Compound  System  Theory  Remark  FS segregation energy with the solute staying at the site exposed by cleavage, substitutional site in bulk Mo as zero (negative = bound) [eV]
Cl segregated at the Σ5 (210)[001] symmetric tilt grain boundary in bcc Mo  0.89 nm² per solute atom  r2SCAN  not checked against measurements  -6.58